We ran B3LYP-D4/C-PCM with no outer waters on [La(C₂O₄)(H₂O)₇]⁺ in aqueous solution (capped square antiprismatic, singlet, ligand bound by 2 carboxyl O; ligand, in any protonation state: oxalate) and found that its d_min(La–O_carboxyl) is 2.531 Å, its longest bond distance between La and a carboxyl O of the ligand is 2.539 Å, its min. La–water bond length is 2.662 Å and its longest La–O(H2O) bond is 2.699 Å.